Simulation summary

Within DFT-HSE06, trigonal ScInTeO6 in P321 is found to have a calculated band gap of 4.79 eV.